Calculated properties

* anatase TiO<sub>2</sub>:Ta (I41/amd) with Ta_Ti on 3.12% of Ti sites, 9.1×10²⁰ cm⁻³, without spin-orbit coupling, periodic arrangement of neutral dopant atoms, undoped bulk r2SCAN cell dimensions: LAK on r2SCAN geometries (remark: the same calculation in HSE06 missed its lab check) Drude effective mass of the dopant-free host with as many conduction electrons, modelled with rigid bands 0.905 m₀, unscreened plasmon energy of the undoped host at matched electron density in the rigid-band approximation (RBA) 1.18 eV
* P-4m2 phase of GaAlAs<sub>2</sub> with silicon substituted for 3.12% of its aluminum atoms (3.4×10²⁰ dopants per cm³), ordered alloy, periodically repeated neutral dopants, lattice constants fixed at the undoped r2SCAN values, no SOC: TASK on r2SCAN geometries (remark: the same calculation in HSE06 missed its lab check; the sampled k-points may miss some valleys) electron optical effective mass (undoped host, same electron concentration, jellium background) 0.281 m₀, unscreened ħω_p (undoped host, same electron count, jellium background) 1.30 eV
* carbon-doped GaP (F-43m) with a dopant concentration of 7.7×10²⁰ atoms/cm³ (3.12% of the phosphorus replaced), without spin-orbit coupling, periodic arrangement of neutral dopant atoms, undoped bulk r2SCAN cell dimensions: r2SCAN (remark: the same calculation in HSE06 missed its lab check) optical effective mass m*<sub>opt</sub> (undoped host, rigid bands, same hole concentration) 0.456 m₀, unscreened plasma energy of the undoped host in the rigid-band approximation at the same hole concentration 1.53 eV
* GaP (F-43m) with Se on 3.12% of the P sites (7.7×10²⁰ cm⁻³), periodic array of neutral dopants, at the undoped r2SCAN lattice, no spin-orbit coupling: r2SCAN (remark: the same calculation in HSE06 missed its lab check; the sampled k-points may miss some valleys) electron optical effective mass (undoped host, same electron concentration, jellium background) 0.419 m₀, unscreened ħω_p (undoped host, same electron count, jellium background) 1.59 eV
* α-Ga<sub>2</sub>O<sub>3</sub>:Ge (R-3c) with 1.56% of Ga replaced by Ge (6.5 × 10^20 cm^-3), without spin-orbit coupling, periodic arrangement of neutral dopant atoms, undoped bulk r2SCAN cell dimensions: LAK on r2SCAN geometries (remark: the same calculation in HSE06 missed its lab check) Drude effective mass of the dopant-free host with as many conduction electrons, modelled with rigid bands 0.377 m₀, unscreened plasmon energy of the undoped host at matched electron density in the rigid-band approximation (RBA) 1.54 eV
* Si3Ge (P-4m2) with Be on 2.08% of the Si sites (7.5×10²⁰ cm⁻³), ordered alloy, periodic array of neutral dopants, site beside 2 Si and 2 Ge, at the undoped r2SCAN lattice, site symmetry mm2, no spin-orbit coupling: r2SCAN (remark: the same calculation in HSE06 missed its lab check; another form is close in energy, and other methods may prefer it) optical effective mass m*<sub>opt</sub> (undoped host, rigid bands, same hole concentration) 0.373 m₀, unscreened plasma energy of the undoped host in the rigid-band approximation at the same hole concentration 2.36 eV
* tellurium-doped BP (F-43m) with a dopant concentration of 6.7×10²⁰ atoms/cm³ (1.56% of the phosphorus replaced), without spin-orbit coupling, periodic arrangement of neutral dopant atoms, undoped bulk r2SCAN cell dimensions: HSE06 on r2SCAN geometries (remark: this method missed its lab check) Drude effective mass of the dopant-free host with as many conduction electrons, modelled with rigid bands 0.371 m₀, unscreened plasmon energy of the undoped host at matched electron density in the rigid-band approximation (RBA) 1.58 eV
* Si3Ge (P-4m2) with B on 0.521% of the Si sites (1.9×10²⁰ cm⁻³), ordered alloy, periodic array of neutral dopants, site beside 4 Si, at the undoped r2SCAN lattice, site symmetry -42m, no spin-orbit coupling: r2SCAN (remark: the same calculation in HSE06 missed its lab check; another form is close in energy, and other methods may prefer it) optical effective mass m*<sub>opt</sub> (undoped host, rigid bands, same hole concentration) 0.315 m₀, unscreened plasma energy of the undoped host in the rigid-band approximation at the same hole concentration 0.908 eV
* GaP (F-43m) at 6.25% Te occupancy of the P site (1.5×10²¹ Te atoms per cm³), without spin-orbit coupling, periodic arrangement of neutral dopant atoms, undoped bulk r2SCAN cell dimensions: LAK on r2SCAN geometries (remark: the same calculation in HSE06 missed its lab check) Drude effective mass of the dopant-free host with as many conduction electrons, modelled with rigid bands 0.431 m₀, unscreened plasmon energy of the undoped host at matched electron density in the rigid-band approximation (RBA) 2.22 eV
* HfS<sub>2</sub> in space group P-3m1 doped to 6.2×10²⁰ cm⁻³ with Cl on the S sublattice (2.08% of sites), layered bulk crystal, periodic neutral dopants, pristine r2SCAN+rVV10 cell, no SOC: LAK on r2SCAN+rVV10 geometries (remark: the same calculation in HSE06 missed its lab check) Drude effective mass of the dopant-free host with as many conduction electrons, modelled with rigid bands 0.730 m₀, unscreened plasmon energy of the undoped host at matched electron density in the rigid-band approximation (RBA) 1.08 eV
* AlAs (F-43m) at 6.25% Ge occupancy of the As site (1.4×10²¹ Ge atoms per cm³), without spin-orbit coupling, periodic arrangement of neutral dopant atoms, undoped bulk r2SCAN cell dimensions: HSE06 on r2SCAN geometries (remark: this method missed its lab check) optical effective mass m*<sub>opt</sub> (undoped host, rigid bands, same hole concentration) 0.554 m₀, unscreened plasma energy of the undoped host in the rigid-band approximation at the same hole concentration 1.84 eV
* anatase TiO<sub>2</sub>:F (I41/amd) with F_O on 0.781% of O sites, 4.6×10²⁰ cm⁻³, without spin-orbit coupling, periodic arrangement of neutral dopant atoms, undoped bulk r2SCAN cell dimensions: r2SCAN (remark: the same calculation in HSE06 missed its lab check) Drude effective mass of the dopant-free host with as many conduction electrons, modelled with rigid bands 0.771 m₀, unscreened plasmon energy of the undoped host at matched electron density in the rigid-band approximation (RBA) 0.904 eV